DFT results

Calculations on Al₂CoSn (space group P6₃/mmc) (on the lattice of Mg2CoSn) with DFT (PBEsol) yield a computed bandgap energy of 0.00 eV.
With hybrid DFT (HSE06), we obtain for Zn₃SnCd₆S₂Te₈ (space group P1) a computed bandgap energy of 1.18 eV.